compound & system & theory & remark & result \\
\hline
clean surface of Al$_2$O$_3$ in the amorphous phase & surface O atom (bonded to 2 Al, and to Zn of the adsorbate; 0.1 Å above the adsorbate-free surface's top heavy atom; one of 2 alike) beside reacted ZnEt2 (split into C2H5Zn (on O) and C2H5 (on Al)), surface concentration Γ = 0.90 nm⁻² & r2SCAN on r2SCAN+rVV10 geometries & one small patch, and a learned potential made the glass; other products may be lower & ground-state Bader charge of O -1.55 e; final-state Bader charge of O, including the core-hole charge -0.90 e; max–min spread in initial-state O 1s chemical shifts among like atoms 0.14 eV \\
antipolar Pbca phase of HfO$_2$ with La substituted on 12.5% of the cation sites and 3.12% of the O sites vacant for charge compensation & epitaxially strained to the (001) plane of the polar phase at +2% biaxial strain, in its own lowest-energy orientation, single Hf$_{28}$La$_4$O$_{62}$ SQS & r2SCAN+rVV10 & not checked against measurements; the polar phase is strongly distorted & energy relative to the polar o-phase (Pca2_1) film -14.7 meV per formula unit \\